With DFT (r2SCAN), we obtain for the (110) surface of Mg4Ag5Sn in P4/mmm (7.2 Å film) a mean nearest-neighbour distance of 2.830 angstrom, a geometric slab thickness excluding atomic radii of 5.716 angstrom and a min. internuclear distance of 2.786 angstrom.
With DFT (r2SCAN), we obtain for a (11-20)-oriented surface of Sc4Ag2CuAl in R-3m (4.7 Å film) a mean nearest-neighbour distance of 2.721 angstrom, a geometric slab thickness excluding atomic radii of 2.571 angstrom and a min. internuclear distance of 2.612 angstrom.
Calculations on a (11-20)-oriented slab of CdInSbSe (about 9 Å thick (on the ordered crystal's own axes), with P for the outermost Sb) with DFT (PBEsol) yield a mean nearest-neighbour distance of 2.597 angstrom, an out-of-plane distance between the outermost atoms of 7.013 angstrom and a d_NN between a substituted site and the rest of the film of 2.514 angstrom.
With DFT (r2SCAN), we obtain for a (1 1 0)-oriented surface of W2Rh3Zn in P4/mmm (7.8 Å film) a mean nearest-neighbour distance of 2.598 angstrom, a geometric slab thickness excluding atomic radii of 6.311 angstrom and a min. internuclear distance of 2.531 angstrom.
With DFT (r2SCAN), we obtain for a (1 0 1)-oriented surface of Au4Cu in I4/mmm (8.5 Å film) a mean nearest-neighbour distance of 2.703 angstrom, a geometric slab thickness excluding atomic radii of 7.777 angstrom and a min. internuclear distance of 2.583 angstrom.
Calculations on a (1 0 0)-oriented surface of Au3Cu in I4/mmm (7.9 Å film) with DFT (r2SCAN) yield a mean nearest-neighbour distance of 2.749 angstrom, a geometric slab thickness excluding atomic radii of 6.007 angstrom and a min. internuclear distance of 2.679 angstrom.
With r²SCAN+rVV10, we obtain for a sheet of Pb3CdSSe3 in Imm2 (2 layers) a mean nearest-neighbour distance of 2.761 angstrom, an out-of-plane distance between the outermost atoms of 9.455 angstrom and an average interlayer spacing of 6.148 angstrom.
With hybrid DFT (HSE06), we obtain for a (0 0 1)-oriented surface of ScAgTe2 in P-421m (13.7 Å film) a mean nearest-neighbour distance of 2.823 angstrom, a geometric slab thickness excluding atomic radii of 11.77 angstrom and a min. internuclear distance of 2.773 angstrom.
Calculations on a (1 1 1)-oriented surface of L12 TmPt3 (4.7 Å film) with DFT (PBEsol) yield a mean nearest-neighbour distance of 2.750 angstrom, a geometric slab thickness excluding atomic radii of 2.980 angstrom and a min. internuclear distance of 2.703 angstrom.
Calculations on a (0 0 1)-oriented surface of CaGeO3 in C2/c (5.4 Å film) with hybrid DFT (HSE06) yield a mean nearest-neighbour distance of 1.876 angstrom, a geometric slab thickness excluding atomic radii of 4.522 angstrom and a min. internuclear distance of 1.716 angstrom.
With DFT (r2SCAN), we obtain for the (010) surface of Sc6NiGa5 in Cmmm (13.9 Å film) a mean nearest-neighbour distance of 2.758 angstrom, a geometric slab thickness excluding atomic radii of 11.98 angstrom and a min. internuclear distance of 2.473 angstrom.
With DFT (r2SCAN), we obtain for a (1 0 0)-oriented surface of GaAl2P2Sb in I-4m2 (8.0 Å film) a mean nearest-neighbour distance of 2.395 angstrom, a geometric slab thickness excluding atomic radii of 6.670 angstrom and a min. internuclear distance of 2.332 angstrom.
With DFT (PBEsol), we obtain for a (001)-oriented slab of AuBiTe (about 10 Å thick (on the ordered crystal's own axes), with As for the outermost Bi) a mean nearest-neighbour distance of 2.710 angstrom, an out-of-plane distance between the outermost atoms of 8.372 angstrom and a d_NN between a substituted site and the rest of the film of 2.573 angstrom.
Calculations on the (010) surface of Pb3SnS4 in C2/m (8.3 Å film) with DFT (r2SCAN) yield a mean nearest-neighbour distance of 2.687 angstrom, a geometric slab thickness excluding atomic radii of 6.627 angstrom and a min. internuclear distance of 2.598 angstrom.
Calculations on a (1 0 0)-oriented surface of Pb3O4 in Pbam (6.8 Å film) with hybrid DFT (HSE06) yield a mean nearest-neighbour distance of 2.193 angstrom, a geometric slab thickness excluding atomic radii of 5.527 angstrom and a min. internuclear distance of 2.112 angstrom.
Calculations on a (11-20)-oriented surface of Ba4IrCuZn2 in P-6m2 (8.9 Å film) with DFT (r2SCAN) yield a mean nearest-neighbour distance of 2.818 angstrom, a geometric slab thickness excluding atomic radii of 6.939 angstrom and a min. internuclear distance of 2.440 angstrom.
Calculations on a (0 1 0)-oriented surface of NiSnSb in Pmn21 (10.9 Å film) with DFT (r2SCAN) yield a mean nearest-neighbour distance of 2.487 angstrom, a geometric slab thickness excluding atomic radii of 10.44 angstrom and a min. internuclear distance of 2.425 angstrom.
With DFT (r2SCAN), we obtain for the (110) surface of Ba5AgZn4 in P4/mmm (11.3 Å film) a mean nearest-neighbour distance of 3.356 angstrom, a geometric slab thickness excluding atomic radii of 8.845 angstrom and a min. internuclear distance of 3.320 angstrom.
With DFT (PBEsol), we obtain for a (100) film of Fe7Ni3 (about 13 Å thick ({110} on the underlying cubic axes), with Mn for the outermost Fe) a mean nearest-neighbour distance of 2.441 angstrom, an out-of-plane distance between the outermost atoms of 11.73 angstrom and a d_NN between a substituted site and the rest of the film of 2.497 angstrom.
With DFT (r2SCAN), we obtain for a (10-10)-oriented surface of CaY2Cu6 in P6/mmm (6.3 Å film) a mean nearest-neighbour distance of 2.590 angstrom, a geometric slab thickness excluding atomic radii of 4.216 angstrom and a min. internuclear distance of 2.419 angstrom.
Calculations on a (1 1 0)-oriented surface of SrLaAuGe in F-43m (5.3 Å film) with DFT (r2SCAN) yield a mean nearest-neighbour distance of 3.104 angstrom, a geometric slab thickness excluding atomic radii of 3.554 angstrom and a min. internuclear distance of 3.003 angstrom.
With DFT (PBEsol), we obtain for a (1 0 0)-oriented surface of NpAsTe in P4/nmm (6.1 Å film) a mean nearest-neighbour distance of 2.925 angstrom, a geometric slab thickness excluding atomic radii of 4.208 angstrom and a min. internuclear distance of 2.764 angstrom.
With DFT (r2SCAN), we obtain for a (0 0 1)-oriented surface of RhAg8 in I4/mmm (8.1 Å film) a mean nearest-neighbour distance of 2.801 angstrom, a geometric slab thickness excluding atomic radii of 6.164 angstrom and a min. internuclear distance of 2.779 angstrom.
With hybrid DFT (HSE06), we obtain for the (100) surface of SrZnAsF in P4/nmm (6.1 Å film) a mean nearest-neighbour distance of 2.425 angstrom, a geometric slab thickness excluding atomic radii of 4.506 angstrom and a min. internuclear distance of 2.369 angstrom.